First-principles data

At the GGA-PBEsol level, Ti at the Σ3 (111)[1-10] symmetric tilt grain boundary (coherent twin) in fcc Rh (1.33 solute atoms per nm²) (remark: the same calculation in r2SCAN missed its lab check) shows a segregation energy from its most stable site in bulk Rh (negative if bound) (most stable site) of -0.10 eV.